With HISS, we obtain for ordered SrSb2.5As0.5 (Cm) an average volume per atom of 33 Å^3/atom.